Compound; Symmetry; Case; Theory; Remark; Result
CoCuSb₂Ti₂ (112̄0); R3m, #160; 8.4 Å film; GGA-PBEsol; -; work function 4.43 eV
Se₈Sn₃Ti; P3̄m1, #164; -; PBE+D3(BJ); -; "lattice constant a 3.761 Å; lattice constant c 23.75 Å"
CO₆SiTi; P2, #3; -; MACE-MPA-0 (machine-learned potential); -; volume 13.6 Å³/atom
Nb₅Se₄; I4/m, #87; V(Nb)⁰ (12-fold site), 27-atom cell, Nb-rich; LAK; doubtful: it includes the strain energy of another functional's geometry; formation energy 1.23 eV